| Formula | Space group | Functional | Result |
|---|---|---|---|
| CuO8P3 | C2/m | r²SCAN | copper 3d occupation number per atom 9.7; Cu 3d-band center vs. VBM (occupied states) -0.33 eV; phosphorus 3p occupation number per atom 0.9; P 3p-band center vs. VBM (occupied states) -8.83 eV; oxygen 2p occupation number per atom 4.7; O 2p-band center vs. VBM (occupied states) -5.76 eV |
| SrZn2As2 | Pnma | r²SCAN | zinc 3d occupation number per atom 10; Zn 3d-band center vs. VBM (occupied states) -7.56 eV; arsenic 4s occupation number per atom 1.8; As 4s-band center vs. VBM (occupied states) -11.05 eV; arsenic 4p occupation number per atom 4.8; As 4p-band center vs. VBM (occupied states) -2.80 eV |
| Li2O | P42/mnm | r²SCAN | oxygen 2p occupation number per atom 5.5; O 2p-band center vs. VBM (occupied states) -1.14 eV |
| Fe4ScZr | F-43m | r²SCAN | scandium 3d occupation number per atom 1.9; Sc 3d-band center vs. EF (occupied states) -1.82 eV; zirconium 4d occupation number per atom 3.2; Zr 4d-band center vs. EF (occupied states) -2.16 eV; iron 3d occupation number per atom 6.8; Fe 3d-band center vs. EF (occupied states) -2.39 eV |
| LaMg3Pt2 | Immm | r²SCAN | lanthanum 5d occupation number per atom 2.5; La 5d-band center vs. EF (occupied states) -2.58 eV; lanthanum 4f occupation number per atom 0.2; La 4f-band center vs. EF (occupied states) -2.26 eV; platinum 5d occupation number per atom 9.3; Pt 5d-band center vs. EF (occupied states) -3.37 eV |
| Nb2Co2Ga | P4/mbm | r²SCAN | niobium 4d occupation number per atom 4.3; Nb 4d-band center vs. EF (occupied states) -2.85 eV; cobalt 3d occupation number per atom 7.8; Co 3d-band center vs. EF (occupied states) -2.40 eV; gallium 4s occupation number per atom 1.1; Ga 4s-band center vs. EF (occupied states) -7.33 eV |
| CrO6PdTe | P42nm | r²SCAN | tellurium 5p occupation number per atom 1.3; Te 5p-band center vs. EF (occupied states) -7.45 eV; oxygen 2p occupation number per atom 5.0; O 2p-band center vs. EF (occupied states) -4.68 eV |
| TaNbIr2Ge2 | Pm | r²SCAN | germanium 4s occupation number per atom 1.4; Ge 4s-band center vs. VBM (occupied states) -8.91 eV; germanium 4p occupation number per atom 3.0; Ge 4p-band center vs. VBM (occupied states) -3.14 eV |
| Cu4Rh2Sr | I4/mmm | r²SCAN | rhodium 4d occupation number per atom 8.5; Rh 4d-band center vs. EF (occupied states) -2.45 eV; copper 3d occupation number per atom 9.8; Cu 3d-band center vs. EF (occupied states) -2.77 eV |
| I6O18SnSr | R-3 | r²SCAN | oxygen 2p occupation number per atom 4.9; O 2p-band center vs. VBM (occupied states) -2.05 eV |
| Tl2OsO2F4 | C2/m | r²SCAN | oxygen 2p occupation number per atom 4.6; O 2p-band center vs. VBM (occupied states) -3.62 eV; fluorine 2p occupation number per atom 5.6; F 2p-band center vs. VBM (occupied states) -4.42 eV |
| Al2Pd9Ti | P4/mmm | r²SCAN | titanium 3d occupation number per atom 2.7; Ti 3d-band center vs. EF (occupied states) -2.47 eV; palladium 4d occupation number per atom 9.3; Pd 4d-band center vs. EF (occupied states) -2.93 eV; aluminum 3p occupation number per atom 1.9; Al 3p-band center vs. EF (occupied states) -3.90 eV |
| AlP2Zr6 | P-62m | r²SCAN | zirconium 4d occupation number per atom 3.1; Zr 4d-band center vs. EF (occupied states) -1.64 eV; aluminum 3p occupation number per atom 2.3; Al 3p-band center vs. EF (occupied states) -1.85 eV; phosphorus 3p occupation number per atom 3.8; P 3p-band center vs. EF (occupied states) -3.81 eV |
| GaRu2V2 | Cmcm | r²SCAN | gallium 4p occupation number per atom 2.4; Ga 4p-band center vs. EF (occupied states) -3.75 eV |
| HgPuI3 | P-1 | r2SCAN+rVV10 | mercury 5d occupation number per atom 10; Hg 5d-band center vs. VBM (occupied states) -4.60 eV; plutonium 6d occupation number per atom 2.0; plutonium 5f occupation number per atom 5.3; Pu 5f-band center vs. VBM (occupied states) -0.81 eV; iodine 5p occupation number per atom 5.2 |
| Ge2Ru2Sm3 | Pbcm | r²SCAN | germanium 4p occupation number per atom 2.9; Ge 4p-band center vs. EF (occupied states) -2.68 eV |